DFT results

[vdW-DF2] Pd(111) with adsorbed AlCl3 and no other surface species or termination layer, adsorbed as the whole molecule, 0.95 per square nanometre: min. d(Al–Pd), adsorbate Al to surface Pd = 2.47 Å